Simulation summary

## gaseous GaHF⁻, anion of: fluorohydridogallium
ωB97M-V//ωB97X-D3(BJ) results
spin multiplicity of the ground state: 1

## gaseous MoOBr
ωB97M-V//PBE0-D3(BJ) results
ground-state spin multiplicity: 4

## gaseous Rh(C5Me5)(CO)⁻, anion of: carbonyl(pentamethylcyclopentadienyl)rhodium
ωB97M-V//ωB97X-D3(BJ) results
spin multiplicity of the ground state: 2

## gaseous RuH2(PF3)4
ωB97M-V//PBE0-D3(BJ) results
ground-state spin multiplicity: 1

## gaseous Ta(OEt)2, name: diethoxotantalum
ωB97M-V//ωB97X-D3(BJ) results
remark: a ground state's spin is unsure
spin multiplicity of the ground state: 2

## gaseous MoMeF4⁻, anion of: tetrafluoro(methyl)molybdenum
ωB97M-V//ωB97X-D3(BJ) results
spin multiplicity of the ground state: 3

## gaseous CoCl3⁺, rearranged, cation of: cobalt trichloride
ωB97M-V//ωB97X-D3(BJ) results
spin multiplicity of the ground state: 4

## gaseous RuCpEt, name: (cyclopentadienyl)(ethyl)ruthenium
ωB97M-V//ωB97X-D3(BJ) results
spin multiplicity of the ground state: 1